According to PET-OMAD-S (machine-learned potential), CsCl-type YCu has a volume of 20.1 Å³ per atom.